compound	symmetry	functional	modulus of rigidity (G) [GPa]	Young's modulus [GPa]
intermetallic Nb9AuIn	R3m	GGA-PBEsol	50	137
beta-ReO2	-	r2SCAN meta-GGA	168	423
KHf2Pt2BiSb2	P3m1	r2SCAN meta-GGA	29	76
calcium yttrium telluride Ca3YTe4	P4/mmm	r2SCAN meta-GGA	29	71